Calculated properties

| Crystal | Case | Functional | Remark | Bader net charge Q_ads [e] | Adsorption-induced work function shift Δφ [eV] | Highest unscaled harmonic adsorbate frequency ω_max [cm-1] |
|---|---|---|---|---|---|---|
| RhF6 adsorbed on Rh(111) already carrying 11.9 Al adatoms per square nanometre | 1.01 nm² of surface per periodic cell | rev-vdW-DF2 | it may split as it lands; the search may have missed a lower arrangement of the layer | -2.67 | 2.29 | 614 |
| atomic H adsorbed on Ru(10-15) precovered with 14.8 H per nm² | 1.35 nm² cell | rev-vdW-DF2 | the layer has a lower arrangement that the search missed | -0.21 | -0.01 | 1304 |
| CH3CHI adsorbed on Ir(111) precovered with 2.9 CH2CHCH2 per nm² | 1.03 nm² cell | rev-vdW-DF2 | - | -0.03 | 0.04 | 3016 |